Task: estimate the HSE06 on r2SCAN geometries result for an O atom (bonded to 3 In and 1 Ga at 2.00 to 2.36 Å) in non-crystalline In–Ga–Zn oxide with [In]:[Ga]:[Zn] = 10:1:1 (defect-free, quenched sample 6) (remark: such values missed their lab check; a learned potential made the glass).
Answer: ¹⁷O QCC (C_Q) 1.74 MHz

Task: estimate the DFT (r2SCAN) result for an O atom (bonded to 3 Ga at 1.83 to 1.92 Å) (the highest in coupling of 3 such) in a-GaZnO (Ga:Zn = 5:1) (defect-free, quenched sample 6) (remark: such values missed their lab check; a learned potential made the glass).
Answer: ¹⁷O QCC (C_Q) 6.09 MHz and EFG asymmetry parameter η 0.40

Q: What does HSE06 on r2SCAN geometries give for an O atom (bonded to 1 In, 2 Ga and 1 Zn; 3.81 Å from the defect) at an O vacancy (charge 0; the missing O was bonded to 3 Ga; nearest metals Ga at 2.2 Å, Ga at 2.3 Å, Ga at 2.3 Å, Zn at 2.8 Å and Ga at 3.1 Å) in non-crystalline In–Ga–Zn oxide with [In]:[Ga]:[Zn] = 1:4:1 (remark: such values missed their lab check; a learned potential made the glass; includes a lasting rearrangement of the glass)?
A: The ¹⁷O QCC (C_Q) is -2.36 MHz.

Task: estimate the DFT (r2SCAN) result for an O atom (bonded to 2 In and 2 Ga; 3.71 Å from the defect) at an O vacancy (charge +2; the missing O was bonded to 2 In, 1 Ga and 1 Zn; nearest metals In at 2.4 Å, In at 2.5 Å, Ga at 2.6 Å, Zn at 2.9 Å and Zn at 3.0 Å) in amorphous In-Ga-Zn oxide (In:Ga:Zn = 3:2:1) (remark: such values missed their lab check; a learned potential made the glass; the sign means little, as η is near 1).
Answer: ¹⁷O QCC (C_Q) 1.98 MHz and EFG asymmetry parameter η 1

Q: What does LAK on r2SCAN geometries give for an O atom (bonded to 2 In and 1 Ga; 3.13 Å from the defect) at an O vacancy (charge +2; the missing O was bonded to 3 Ga; nearest metals Ga at 2.2 Å, Ga at 2.5 Å, Ga at 2.6 Å, Ga at 2.8 Å and Ga at 3.1 Å) in a-InGaO (In:Ga = 2:1) (remark: such values missed their lab check; a learned potential made the glass; the structure isn't a minimum in HSE06)?
A: The ¹⁷O QCC (C_Q) is 3.23 MHz.

Task: estimate the LAK on r2SCAN geometries result for an O atom (bonded to 1 In and 2 Ga; 3.91 Å from the defect) at interstitial H (charge -1; as a hydroxyl; nearest metals Ga at 2.2 Å, Ga at 2.3 Å, In at 2.7 Å, Ga at 3.3 Å and Ga at 3.6 Å) in a-InGaO (In:Ga = 1:5) (remark: such values missed their lab check; a learned potential made the glass; the structure isn't a minimum in HSE06; it may ionize in a larger cell; metals trap two of the electrons, and in HSE06 such forms are almost never as stable as charge +1).
Answer: ¹⁷O QCC (C_Q) 4.90 MHz

Task: estimate the DFT (r2SCAN) result for an O atom (bonded to 1 In and 2 Ga; 3.57 Å from the defect) at interstitial H (charge -1; as a hydroxyl; nearest metals In at 2.5 Å, In at 2.5 Å, In at 2.5 Å, Ga at 2.9 Å and Ga at 3.1 Å) in a-InGaO (In:Ga = 1:2) (remark: such values missed their lab check; a learned potential made the glass; metals trap two of the electrons, and in HSE06 such forms are almost never as stable as charge +1; includes a lasting rearrangement of the glass).
Answer: ¹⁷O QCC (C_Q) 3.26 MHz and EFG asymmetry parameter η 0.49

Q: What does DFT (r2SCAN) give for an O atom (bonded to 2 In and 2 Ga; 3.54 Å from the defect) at interstitial H (charge +1; as a hydroxyl; nearest metals Zn at 2.4 Å, Zn at 2.5 Å, In at 2.5 Å, Ga at 2.7 Å and In at 2.7 Å) in non-crystalline In–Ga–Zn oxide with [In]:[Ga]:[Zn] = 2:1:3 (remark: such values missed their lab check; a learned potential made the glass; includes a lasting rearrangement of the glass)?
A: The ¹⁷O QCC (C_Q) is 2.89 MHz and the EFG asymmetry parameter η is 0.56.

Task: estimate the HSE06 on r2SCAN geometries result for an O atom (bonded to 2 Ga and 2 Zn; 3.82 Å from the defect) at an O vacancy holding one H (charge +1; as H on metal; the missing O was bonded to 2 Ga and 1 Zn; nearest metals Ga at 1.8 Å, Ga at 1.9 Å, Zn at 2.6 Å, Zn at 2.9 Å and Ga at 3.3 Å) in a-GaZnO (Ga:Zn = 1:1) (remark: such values missed their lab check; a learned potential made the glass; the sign means little, as η is near 1).
Answer: ¹⁷O QCC (C_Q) 2.16 MHz

Task: estimate the HSE06 on r2SCAN geometries result for an O atom (bonded to 3 Ga at 1.83 to 1.94 Å) in non-crystalline In–Ga–Zn oxide with [In]:[Ga]:[Zn] = 2:3:1 (defect-free, quenched sample 4) (remark: such values missed their lab check; a learned potential made the glass).
Answer: ¹⁷O QCC (C_Q) 5.85 MHz

Q: What does DFT (r2SCAN) give for an O atom (bonded to 3 Ga at 1.82 to 2.00 Å) in Ga₂O₃ in the amorphous state (defect-free, quenched sample 5) (remark: such values missed their lab check; a learned potential made the glass)?
A: The ¹⁷O QCC (C_Q) is 5.98 MHz and the EFG asymmetry parameter η is 0.60.

Q: What does DFT (r2SCAN) give for an O atom (bonded to 2 Ga and 2 Zn; 2.83 Å from the defect) at interstitial H (charge -1; as H on metal; nearest metals Zn at 1.7 Å, Ga at 1.9 Å, Zn at 2.1 Å, Ga at 2.4 Å and Zn at 2.9 Å) in non-crystalline In–Ga–Zn oxide with [In]:[Ga]:[Zn] = 1:3:6 (remark: such values missed their lab check; a learned potential made the glass; usually not the lowest form at this charge)?
A: The ¹⁷O QCC (C_Q) is -3.65 MHz and the EFG asymmetry parameter η is 0.72.

Q: What does DFT (r2SCAN) give for an O atom (bonded to 1 In, 1 Ga and 1 Zn at 1.82 to 2.10 Å) in amorphous In-Ga-Zn oxide (In:Ga:Zn = 4:1:1) (defect-free, quenched sample 7) (remark: such values missed their lab check; a learned potential made the glass)?
A: The ¹⁷O QCC (C_Q) is 5.56 MHz and the EFG asymmetry parameter η is 0.50.

Q: What does DFT (r2SCAN) give for an O atom (bonded to 4 Zn; 3.97 Å from the defect) at an O vacancy with one H 2.7 Å away (charge -1; as H on metal; the missing O was bonded to 2 In and 2 Zn; the metals nearest to the vacant site are In at 1.7 Å, Zn at 1.9 Å, In at 2.0 Å, Zn at 2.7 Å and Ga at 3.6 Å) in amorphous In-Ga-Zn oxide (In:Ga:Zn = 5:1:6) (remark: such values missed their lab check; a learned potential made the glass; it may ionize in a larger cell; metals trap two of the electrons, and in HSE06 such forms are almost never as stable as charge +1)?
A: The ¹⁷O QCC (C_Q) is 2.39 MHz and the EFG asymmetry parameter η is 0.27.

Task: estimate the DFT (r2SCAN) result for an O atom (bonded to 3 In and 1 Zn at 1.97 to 2.25 Å) in non-crystalline In–Ga–Zn oxide with [In]:[Ga]:[Zn] = 3:1:1 (defect-free, quenched sample 5) (remark: such values missed their lab check; a learned potential made the glass).
Answer: ¹⁷O QCC (C_Q) 1.55 MHz and EFG asymmetry parameter η 0.75

Q: What does HSE06 on r2SCAN geometries give for an O atom (bonded to 2 Ga and 1 Zn; 3.02 Å from the defect) at an O vacancy with one H 3.4 Å away (charge +1; as H on metal; the missing O was bonded to 2 Ga and 1 Zn; the metals nearest to the vacant site are Ga at 1.7 Å, Ga at 2.0 Å, Zn at 2.1 Å, Ga at 3.3 Å and Zn at 3.4 Å) in a-GaZnO (Ga:Zn = 2:1) (remark: such values missed their lab check; a learned potential made the glass)?
A: The ¹⁷O QCC (C_Q) is 4.70 MHz.

Task: estimate the HSE06 on r2SCAN geometries result for an O atom (bonded to 2 In and 1 Zn; 3.21 Å from the defect) at an O vacancy (charge +2; the missing O was bonded to 2 In and 1 Zn; nearest metals In at 2.4 Å, Zn at 2.6 Å, In at 2.8 Å, In at 3.0 Å and In at 3.1 Å) in a-InZnO (In:Zn = 2:1) (remark: such values missed their lab check; a learned potential made the glass).
Answer: ¹⁷O QCC (C_Q) 4.55 MHz

Q: What does DFT (r2SCAN) give for an O atom (bonded to 2 In and 1 Ga; 3.27 Å from the defect) at an O vacancy (charge +2; the missing O was bonded to 3 In; nearest metals In at 2.7 Å, In at 2.7 Å, Ga at 2.8 Å, In at 2.9 Å and In at 3.2 Å) in a-InGaO (In:Ga = 1:1) (remark: such values missed their lab check; a learned potential made the glass)?
A: The ¹⁷O QCC (C_Q) is 5.37 MHz and the EFG asymmetry parameter η is 0.13.

Task: estimate the DFT (r2SCAN) result for an O atom (bonded to 1 Ga and 2 Zn at 1.84 to 1.97 Å) in amorphous In-Ga-Zn oxide (In:Ga:Zn = 1:1:2) (defect-free, quenched sample 7) (remark: such values missed their lab check; a learned potential made the glass).
Answer: ¹⁷O QCC (C_Q) 5.02 MHz and EFG asymmetry parameter η 0.39

Task: estimate the HSE06 on r2SCAN geometries result for an O atom (bonded to 1 In and 3 Zn at 1.96 to 2.16 Å) in a-InZnO (In:Zn = 1:5) (defect-free, quenched sample 3) (remark: such values missed their lab check; a learned potential made the glass).
Answer: ¹⁷O QCC (C_Q) -2.55 MHz

Task: estimate the LAK on r2SCAN geometries result for an O atom (bonded to 4 Zn; 3.21 Å from the defect) at an O vacancy holding two H (charge +2; as one H on metal and a hydroxyl; the missing O was bonded to 1 Ga and 3 Zn; nearest metals Zn at 1.7 Å, Zn at 2.0 Å, Zn at 2.9 Å, Ga at 3.0 Å and Zn at 3.1 Å) in a-GaZnO (Ga:Zn = 1:2) (remark: such values missed their lab check; a learned potential made the glass; includes a lasting rearrangement of the glass).
Answer: ¹⁷O QCC (C_Q) 2.65 MHz

Task: estimate the DFT (r2SCAN) result for an O atom (neighbours Zn at 2.05 Å (which has 4 O), In at 2.08 Å (4 O), In at 2.10 Å (6 O), In at 2.17 Å (5 O); 2.25 Å from the defect) at an O vacancy (charge +2; the missing O was bonded to 1 In and 3 Zn; nearest metals Zn at 1.9 Å, Zn at 2.4 Å, Zn at 2.4 Å, In at 2.6 Å and Zn at 3.1 Å) in non-crystalline In–Ga–Zn oxide with [In]:[Ga]:[Zn] = 2:1:2 (remark: such values missed their lab check; a learned potential made the glass).
Answer: ¹⁷O QCC (C_Q) 2.22 MHz and EFG asymmetry parameter η 0.74

Q: What does DFT (r2SCAN) give for an O atom (bonded to 4 In at 2.07 to 2.29 Å) in a-InGaO (In:Ga = 3:1) (defect-free, quenched sample 8) (remark: such values missed their lab check; a learned potential made the glass)?
A: The ¹⁷O QCC (C_Q) is 2.16 MHz and the EFG asymmetry parameter η is 0.31.